Calculated properties

| formula | space group | system | theory | remark | surface energy [J/m^2] |
|---|---|---|---|---|---|
| (100) Ni8In surface | I4/mmm | 7.6 Å film | BEEF-vdW | doubtful: it includes the strain energy of another functional's geometry | 2.16 |
| (0001) Ta4Nb3 surface | R-3m | 6.6 Å film | r²SCAN | - | 2.87 |
| (100) BaIrNiAs2 surface | I-4m2 | 4.0 Å film | rev-vdW-DF2 | doubtful: it includes the strain energy of another functional's geometry | 0.89 |
| (10-10) LaNi3Si2 surface | P63/mmc | 6.8 Å film | r²SCAN | - | 1.89 |